Computed values

[r2SCAN+rVV10+SOC] tetragonal Au₅Cu₄ (I4/mmm, #139): near-Fermi-level density of states (DOS, window half-width ≈ 0.2 eV) = 0.266 states/eV per atom
[HSE06] AlSb (P42/mnm), -0.5% uniaxial strain along [110]: calculated direct band gap = 1.517 eV, energy relative to the unstrained structure = 0.137 meV per atom, uniaxial stress (+ tensile, − compressive) = -0.274 GPa; vs experiment: unstrained AlSb (cubic): smallest direct gap = 2.3 eV (4.2 K, at the Γ point)
[PBEsol+SOC] tetragonal CoPt₈ (I4/mmm, #139): near-Fermi-level density of states (DOS, window half-width ≈ 0.2 eV) = 1.394 states/eV per atom, maximum spin magnetic moment on a single atom = 1.998 μ_B, largest absolute orbital contribution to an atom's magnetic moment = 0.043 μ_B
[MACE-MPA-0+D3(BJ) (machine-learned potential)] rhombohedral ordered InSe₀.₇₅S₀.₂₅ (R3m, #160): lowest Γ-point phonon frequency excluding acoustic modes (imaginary reported as negative) = 17.29 cm-1
[optB86b-vdW] Sc2AlN (P63/mmc): volume = 16.0 Å³ per atom
[r2SCAN] Ta3VN2 (P3m1): ρ × λ parallel to the c axis = 9.380 10⁻¹⁶ Ω m²
[r2SCAN] tetragonal AgLiMoO₄ (I4̄, #82): volume = 15.7 Å³ per atom
[LDA] rhombohedral B₂In₃P₄Sb (R3m, #160) (remark: doubtful: it includes the strain energy of another functional's geometry): E_form = 0.11 eV per atom
[LDA] tetragonal ordered Hg₀.₅Zn₀.₅Te (I4̄2d, #122), pressure: 4.5 GPa (remark: without LO-TO splitting): ω_max(Γ) = 224 cm-1
[PBEsol] tetragonal aluminum monoxycarbide (I4̄2d, #122): B_0 = 159 GPa
[HSE06] trigonal bismuth oxysulfide (P3̄m1, #164), (0001) biaxial strain, ε_∥ = +2%, ε_⊥ = 0: average distance from each atom to its closest neighbor = 2.438 angstrom, shortest center-to-vertex distance in the Bi coordination polyhedron = 2.296 angstrom, longest Bi–X distance (X = first-shell neighbor) = 2.423 angstrom
[PET-OMAD-S (machine-learned potential)] cubic LiNaS (F4̄3m, #216): E_form = -1.14 eV per atom